{"compound": "loss of Cl⁻ from WHCl4 on gas-phase electron attachment to leave neutral WHCl3", "method": "ωB97M-V//ωB97X-D3(BJ)", "remark": "not checked against measurements", "0 K thermochemical threshold energy [eV]": -0.78}
{"compound": "ionizing electron–MnH(CO)2 collision producing MnH(CO) + CO⁺ + 2e in the gas phase", "method": "CCSD(T)//ωB97X-D3(BJ)", "remark": "not checked against measurements; a ground state's spin is unsure; spin-contaminated", "0 K thermochemical threshold energy [eV]": 14.65}
{"compound": "gas-phase dissociative ionization e⁻ + C6H5Br → C6H4Br⁺ (SMILES Brc1[c]cccc1) + H + 2 e⁻", "system": "parent molecule: bromobenzene", "method": "CCSD(T)//ωB97X-D3(BJ)", "0 K thermochemical threshold energy [eV]": 13.42}
{"compound": "gas-phase dissociative electron attachment e⁻ + CoCp(CO)(N2) → CoCp(CO)⁻ + N2", "method": "B2GP-PLYP-D3(BJ)//ωB97X-D3(BJ)", "remark": "not checked against measurements; the double hybrid and the other functionals disagree; a ground state's spin is unsure", "0 K thermochemical threshold energy [eV]": 0.74}